Computed values

a-InGaZnO$_4$ (cooling rate 270 K/ps), O atom (bonded to 2 In and 1 Ga; 2.49 Å from the defect) at interstitial H (charge -1; as a hydroxyl; nearest metals Zn at 2.1 Å, Ga at 2.3 Å, Ga at 2.5 Å, In at 2.9 Å and In at 3.2 Å)
functional: HSE06 on r²SCAN geometries
remark: such values missed their lab check; a learned potential made the glass; metals trap two of the electrons, and in HSE06 such forms are almost never as stable as charge +1; includes a lasting rearrangement of the glass
oxygen-17 quadrupolar coupling C_Q: 5.26 MHz